DFT results

Nitrogen replacing silicon at the Shockley partial of 90° character in cubic Si (elemental silicon) (Fd3̄m, cubic) (Burgers vector 1/6⟨112⟩, line along ⟨110⟩, glide plane (111), core structure: glide set, with the double-period reconstruction, one defect per 15.4 Å of line) was studied in r²SCAN (remark: not checked against measurements), where its (+1/0) transition level above the bulk valence band maximum for the defect at the dislocation core equals 0.12 eV, its (0/-1) transition level above the bulk valence band maximum for the defect at the dislocation core equals 0.47 eV, its +1/0 charge-state transition energy in the bulk crystal, away from the dislocation, referenced to the bulk valence band edge equals 0.14 eV and its 0/-1 charge-state transition energy in the bulk crystal, away from the dislocation, referenced to the bulk valence band edge equals 0.68 eV.